[r2SCAN+U shifted to the HSE06 gap] MnSc6O12 (manganese scandium oxide) in R-3, rhombohedral: refractive index at 589 nm (across c) = 3.21, refractive index at 589 nm (along c) = 2.72
[r2SCAN+rVV10 shifted to the HSE06 gap] C17H18O5 in C2, monoclinic: refractive index at 589 nm (at 31° from a) = 1.63, refractive index at 589 nm (along b) = 1.71, refractive index at 589 nm (at 32° from c) = 2.05
[r2SCAN shifted to the HSE06 gap + SOC] ordered BiOBr0.5Cl0.5 in P4mm, tetragonal: refractive index at 589 nm (across c) = 2.69, refractive index at 589 nm (along c) = 2.44
[r2SCAN shifted to the HSE06 gap] PdGdSbO6 in P312, trigonal: refractive index at 589 nm (across c) = 2.34, refractive index at 589 nm (along c) = 2.17
[r2SCAN shifted to the HSE06 gap + SOC] RaSr2Po3 in P-3m1: refractive index at 589 nm (across c) = 3.13, refractive index at 589 nm (along c) = 3.18
[r2SCAN+U shifted to the HSE06 gap] HgMn3O7 (mercury manganese oxide) in R-3, rhombohedral: refractive index at 589 nm (across c) = 2.60, refractive index at 589 nm (along c) = 2.34
[r2SCAN shifted to the HSE06 gap] LiSb4F13 in I-4, tetragonal: refractive index at 589 nm (across c) = 1.70, refractive index at 589 nm (along c) = 1.73
[r2SCAN+U+rVV10 shifted to the HSE06 gap] RbHgMnCl5 (rubidium mercury manganese chloride) in C2/c, monoclinic: refractive index at 589 nm (nearly perpendicular to the bc plane) = 1.81, refractive index at 589 nm (along b) = 1.85, refractive index at 589 nm (at 3° from c) = 1.90
[r2SCAN shifted to the HSE06 gap] argyrodite Ag8SiSe6 in Pmn21, orthorhombic: refractive index at 589 nm (along a) = 3.16, refractive index at 589 nm (along b) = 3.10, refractive index at 589 nm (along c) = 3.09
[r2SCAN+rVV10 shifted to the HSE06 gap] ordered Ba3BiSb0.5As0.5 in P21/c, monoclinic: refractive index at 589 nm (along b) = 3.86, refractive index at 589 nm (at 8° from a) = 3.81, refractive index at 589 nm (nearly perpendicular to the ab plane) = 4.04
[r2SCAN+rVV10 shifted to the HSE06 gap] Na3Pb2PaTe6 (sodium lead protactinium telluride) in C2/m, monoclinic: refractive index at 589 nm (perpendicular to the ab plane) = 3.09, refractive index at 589 nm (along b) = 3.76, refractive index at 589 nm (along a) = 3.77
[r2SCAN+rVV10 shifted to the HSE06 gap] SrCaMgAs2 (strontium calcium magnesium arsenide) in Cmc21, orthorhombic: refractive index at 589 nm (along a) = 3.23, refractive index at 589 nm (along b) = 3.23, refractive index at 589 nm (along c) = 3.22
[r2SCAN+rVV10 shifted to the HSE06 gap] VSbSe3 in Pnma: refractive index at 589 nm (along a) = 3.77, refractive index at 589 nm (along b) = 4.14, refractive index at 589 nm (along c) = 3.94
[r2SCAN+rVV10 shifted to the HSE06 gap] PtS4F in P-1, triclinic: refractive index at 589 nm (nearly perpendicular to the ab plane) = 2.19, refractive index at 589 nm (at 34° from b) = 2.72, refractive index at 589 nm (at 36° from a) = 3.12
[r2SCAN+rVV10 shifted to the HSE06 gap] BiScSe3 in P21/m: refractive index at 589 nm (at 32° from a) = 3.63, refractive index at 589 nm (along b) = 3.79, refractive index at 589 nm (at 42° from c) = 4.03
[r2SCAN shifted to the HSE06 gap + SOC] Pb3O2I2 in Pnma, orthorhombic: refractive index at 589 nm (along a) = 2.75, refractive index at 589 nm (along b) = 2.70, refractive index at 589 nm (along c) = 2.70
[r2SCAN+rVV10 shifted to the HSE06 gap] Na2AgPaCl8 (sodium silver protactinium chloride) in P2/m, monoclinic: refractive index at 589 nm (at 39° from a) = 1.80, refractive index at 589 nm (at 43° from c) = 1.84, refractive index at 589 nm (along b) = 2.00
[r2SCAN shifted to the HSE06 gap] Rb2HfMoN4 in I-4: refractive index at 589 nm (across c) = 2.52, refractive index at 589 nm (along c) = 2.51
[r2SCAN+rVV10 shifted to the HSE06 gap] BaGaAlTe4 (barium gallium aluminum telluride) in P4/nbm, tetragonal: refractive index at 589 nm (across c) = 2.87, refractive index at 589 nm (along c) = 3.15
[r2SCAN+U shifted to the HSE06 gap] FrFeF3 (francium iron fluoride) in C2/m, monoclinic: refractive index at 589 nm (along b) = 1.62, refractive index at 589 nm (at 10° from a) = 1.62, refractive index at 589 nm (at 38° from c) = 1.64
[r2SCAN+rVV10 shifted to the HSE06 gap] NaDyTe2 (sodium dysprosium telluride) in R-3m, rhombohedral: refractive index at 589 nm (across c) = 3.00, refractive index at 589 nm (along c) = 2.70
[r2SCAN+rVV10 shifted to the HSE06 gap] Rb2K3InI6 (rubidium potassium indium iodide) in C2/m, monoclinic: refractive index at 589 nm (at 43° from c) = 1.90, refractive index at 589 nm (along b) = 1.90, refractive index at 589 nm (at 29° from a) = 1.91
[r2SCAN+rVV10 shifted to the HSE06 gap] Na2AmCl6 (sodium americium chloride) in P42/mnm, tetragonal: refractive index at 589 nm (across c) = 1.86, refractive index at 589 nm (along c) = 2.03
[r2SCAN+rVV10 shifted to the HSE06 gap] AuSe2O5 in C2/c, monoclinic: refractive index at 589 nm (at 5° from c) = 4.59, refractive index at 589 nm (nearly perpendicular to the bc plane) = 2.28, refractive index at 589 nm (along b) = 2.46